Computed values

Crystal & Symmetry & Method & Result \\
\hline
W3S3TeSe2 & Cm & rev-vdW-DF2 & formation energy per atom -0.65 eV atom⁻¹ \\
BiSbSTe2 & R3m & PBE+D3(BJ) & a 4.193 Å; length of lattice vector c 29.14 Å \\